1. dried amorphous SiO2, with strained, exposed Si and 1.4 free OH per nm², N atom (in C2H6N; bonded to 2 C, and to Si of the surface) of reacted ZrCp(NMe2)3 (split into C9H17N2Zr (on O) and C2H6N (on Si)), coverage 0.69 per nm²: r2SCAN ΔSCF on r2SCAN+rVV10 geometries (remark: not checked against measurements; one small patch, and a learned potential made the glass; the surface is metastable, as it has a lower form; other products may be lower) N 1s binding energy shift with respect to N bound to 2 C and one Zr in gas-phase CpZr(NMe2)3 1.27 eV, initial-state part of the N 1s shift (relative to N bonded to 2 C and Zr in gaseous ZrCp(NMe2)3) 1.23 eV, final-state (screening) part of the N 1s shift (relative to N bonded to 2 C and Zr in gaseous ZrCp(NMe2)3) 0.04 eV
2. beta-Si3N4 (#176), V_{N}-C_{N}, charge +2, on the N site with 3 Si at 1.73 Å and the N site with 3 Si at 1.73 to 1.74 Å, atom: N with 3 Si at 1.66 to 1.77 Å, 2.8 Å from the defect: r2SCAN ΔSCF (remark: such values missed their lab check) nitrogen 1s core-electron binding energy minus its value at the same site in the defect-free lattice 1.75 eV, N 1s XPS chemical shift vs. the mean of all nitrogen sites in the defect-free crystal 1.85 eV, N 1s BE shift due to initial-state effects, relative to the same lattice site in the pristine bulk 1.87 eV, final-state relaxation contribution to the N 1s BE shift from the perfect-lattice value at the same site -0.12 eV
3. hydroxylated m-HfO2(-111) with terminal and bridging OH coverages of 2.3 and 2.3 nm⁻², N atom (bonded to H and 2 Si, and to Hf of the surface; donating an H bond to O) of intact adsorbed SiMe3(NHSiMe3), surface concentration Γ = 0.76 nm⁻²: PBEsol ΔSCF on r2SCAN+rVV10 geometries (remark: not checked against measurements) core-level N 1s binding-energy shift (relative to N bonded to H and 2 Si in gaseous SiMe3(NHSiMe3)) 0.06 eV